Calculated properties

Compound & Space group & Theory & Total magnetic moment per atom [μB/atom] \\
\hline
tetragonal SrMg$_{2}$In$_{2}$ & I4/mmm, tetragonal & r²SCAN & 0.0 \\
cubic Zr$_{3}$TiCu$_{2}$ & Fd-3m, cubic & r²SCAN & 0.0 \\